Calculations on a Mg2Ge(110) (Fm-3m)/HfSiO4(101) (I41/amd) heterostructure with r2SCAN+rVV10 with HSE06 band edges yield a ΔEv (film relative to the substrate) of 5.09 eV and a ΔEc (film relative to the substrate) of -1.78 eV. Calculations on a film of Ru5Si3(010) (Pbam) on MgO(100) (Fm-3m) with r2SCAN+rVV10 (remark: this method failed a lab check: work of separation) yield an interfacial work of separation of 0.949 J m⁻².